With ωB97M-V//ωB97X-D3(BJ), we obtain for the gas-phase dissociation Co(CO)2(NO)(py)⁻ (in loosely held pieces) → Co(CO)2(py) + NO⁻ (py: pyridine) (remark: not checked against measurements; spin-contaminated) an energy of dissociation at 0 K of 2.51 eV.
Calculations on the gas-phase dissociation YCl3(thf)⁺ → YCl3 + THF⁺ (thf: tetrahydrofuran) with ωB97M-V//ωB97X-D3(BJ) (remark: not checked against measurements) yield an energy of dissociation at 0 K of 1.13 eV.
With ωB97M-V//ωB97X-D3(BJ), we obtain for the gas-phase dissociation MnCp(CO)(PF3)⁺ → MnCp(CO)⁺ + PF3 (remark: not checked against measurements; a ground state's spin is unsure) an energy of dissociation at 0 K of 0.36 eV.
With ωB97M-V//ωB97X-D3(BJ), we obtain for the gas-phase dissociation ScCp2Br⁺ → ScCp2 + Br⁺ (remark: not checked against measurements) an energy of dissociation at 0 K of 7.89 eV.
Calculations on the gas-phase dissociation Ga(NMe2)2⁺ → Ga(NMe2) + NMe2⁺ (rearranged) with ωB97M-V//ωB97X-D3(BJ) (remark: not checked against measurements) yield an energy of dissociation at 0 K of 0.51 eV.
With ωB97M-V//ωB97X-D3(BJ), we obtain for the gas-phase dissociation Hf(OMe)4(SMe2)⁺ → Hf(OMe)3(SMe2) + OCH3⁺ (rearranged) (remark: not checked against measurements) an energy of dissociation at 0 K of 4.39 eV.
With ωB97M-V//ωB97X-D3(BJ), we obtain for the gas-phase dissociation VO(OEt)3⁺ → VO(OEt)2⁺ + OEt (remark: not checked against measurements; a structure keeps a stray imaginary mode) an energy of dissociation at 0 K of 2.29 eV.
With ωB97M-V//ωB97X-D3(BJ), we obtain for the gas-phase dissociation LaEt2(OH)⁺ (rearranged) → LaEt2 + OH⁺ (remark: not checked against measurements) an energy of dissociation at 0 K of 11.87 eV.
With ωB97M-V//ωB97X-D3(BJ), we obtain for the gas-phase dissociation V(NtBu)H3⁻ → VH3⁻ + NtBu (remark: not checked against measurements; unsure, as CCSD(T) disagrees; the double hybrid and the other functionals disagree) an energy of dissociation at 0 K of 4.16 eV.
Calculations on the gas-phase dissociation TeMe(OtBu)⁺ → TeMe + OtBu⁺ (rearranged) with ωB97M-V//ωB97X-D3(BJ) (remark: not checked against measurements) yield an energy of dissociation at 0 K of 0.51 eV.
Calculations on the gas-phase dissociation NiH(dmap)⁺ → NiH + dmap⁺ (rearranged) (dmap: 1-dimethylamino-2-propoxo) with ωB97M-V//ωB97X-D3(BJ) (remark: not checked against measurements; the ion is at best metastable) yield an energy of dissociation at 0 K of -0.10 eV.
With ωB97M-V//ωB97X-D3(BJ), we obtain for the gas-phase dissociation MnCp(CO)2(NH3)⁺ → Mn(CO)2(NH3) + Cp⁺ (remark: not checked against measurements; the double hybrid and the other functionals disagree; spin-contaminated) an energy of dissociation at 0 K of 6.13 eV.
Calculations on the gas-phase dissociation Sc(SMe)3⁺ (rearranged) → Sc(SMe)2⁺ + SMe with ωB97M-V//ωB97X-D3(BJ) (remark: not checked against measurements) yield an energy of dissociation at 0 K of 1.69 eV.
With ωB97M-V//ωB97X-D3(BJ), we obtain for the gas-phase dissociation BCpMe2⁻ → BMe2 + Cp⁻ (remark: not checked against measurements) an energy of dissociation at 0 K of 1.95 eV.
With ωB97M-V//ωB97X-D3(BJ), we obtain for the gas-phase dissociation Ti(GeH3)(NMe2)3⁺ → Ti(NMe2)3 + GeH3⁺ (remark: not checked against measurements) an energy of dissociation at 0 K of 2.93 eV.
With ωB97M-V//ωB97X-D3(BJ), we obtain for the gas-phase dissociation MgCp(CF3)⁻ → MgCp + CF3⁻ (remark: not checked against measurements) an energy of dissociation at 0 K of 1.66 eV.
With ωB97M-V//ωB97X-D3(BJ), we obtain for the gas-phase dissociation MgPhCl⁺ (rearranged) → MgCl⁺ + Ph (remark: not checked against measurements) an energy of dissociation at 0 K of 2.49 eV.
Calculations on the gas-phase dissociation Ge(dmae)2⁺ → Ge(dmae)⁺ + dmae (dmae: 2-dimethylaminoethoxo) with ωB97M-V//ωB97X-D3(BJ) (remark: not checked against measurements) yield an energy of dissociation at 0 K of 2.88 eV.
Calculations on the gas-phase dissociation Te(NH2)(OtBu)⁺ → Te(OtBu) + NH2⁺ with ωB97M-V//ωB97X-D3(BJ) (remark: not checked against measurements) yield an energy of dissociation at 0 K of 5.90 eV.
Calculations on the gas-phase dissociation PdCpH⁻ → PdH + Cp⁻ with ωB97M-V//ωB97X-D3(BJ) (remark: not checked against measurements) yield an energy of dissociation at 0 K of 1.70 eV.
Calculations on the gas-phase dissociation AsH(NEt2)2⁺ → AsH(NEt2)⁺ + NEt2 with ωB97M-V//ωB97X-D3(BJ) (remark: not checked against measurements) yield an energy of dissociation at 0 K of 1.68 eV.
With ωB97M-V//ωB97X-D3(BJ), we obtain for the gas-phase dissociation Co(vtms)(CO)2(NO)⁺ → Co(vtms)(CO)2 + NO⁺ (vtms: vinyltrimethylsilane) (remark: not checked against measurements; spin-contaminated) an energy of dissociation at 0 K of 3.60 eV.
Calculations on the gas-phase dissociation CrCp(CO)(NO)⁺ → CrCp(CO) + NO⁺ with ωB97M-V//ωB97X-D3(BJ) (remark: not checked against measurements; a ground state's spin is unsure; spin-contaminated) yield an energy of dissociation at 0 K of 3.95 eV.
Calculations on the gas-phase dissociation WCl5(py)⁻ → WCl5⁻ + pyridine (py: pyridine) with ωB97M-V//ωB97X-D3(BJ) (remark: not checked against measurements) yield an energy of dissociation at 0 K of 1.06 eV.